Q: What does r2SCAN give for amorphous Ba0.6Si0.4O1.02N0.25 on 4H-SiC (remark: a learned potential made the glass)?
A: The density of the insulating layer is 4.46 g/cm^3 and the optical dielectric constant of the insulator is 3.21.

Q: What does r2SCAN+rVV10 give for the Fm-3m SrF₂ (110)/Cmc2₁ Sr₂Nb₂O₇ (010) interface?
A: The work of separation is 1.31 J m-2, the minimum interfacial distance is 2.49 angstrom and the potential step due to the interface dipole is -1.59 eV.

Q: What does r2SCAN give for the amorphous SiO₂/HfO₂ interface modified by an oxide layer of 75 at.% Ta and 25 at.% Al on a cation basis (remark: a learned potential made the glass)?
A: The increase in total thickness (Δd) is 2.98 angstrom and the energy relative to the crystalline oxide, normalised per cation is 0.261 eV.

Task: estimate the r2SCAN result for Tl₂ZnSnO₆ (111) (space group Ibca, orthorhombic).
Answer: ionisation energy 6.46 eV